The band of the Hf-F stretch of F bonded to two Hf (mixed with the skeletal bend at Hf bonded to four F and three O; skeletal bend at Hf bonded to three F and four O; the lower in wavenumber of 2 such; 3 modes per cell) on fluorinated monoclinic HfO2(-111), with 18.3 F per nm² (1.3 nm² per periodic cell) was studied in r2SCAN+rVV10, where its average length of the stretching bonds equals 2.298 Å and its k∥ (Cartesian, interatomic, along the bond) equals 0.6 eV/Å².

Within HSE06-D3(BJ)//r2SCAN+rVV10 with a CCSD(T) cluster correction, the reaction O-SiMe(NMe2)2* + H2O → O-SiMe(NMe2)(OH)* + HNMe2 (co-reactant's ligand exchange; following O-H* + SiMe(NMe2)3 → O-SiMe(NMe2)2* + HNMe2; the grafted Si is bonded to one O of the surface) on (101) face of α-cristobalite (SiO2) bearing 4.9 single silanols (≡Si–OH) per square nanometre (A_cell = 1.63 nm²) (remark: not checked against measurements; includes a rearrangement after desorption; the by-product is still bonded) is found to have an energy required to desorb the gaseous product of -0.37 eV.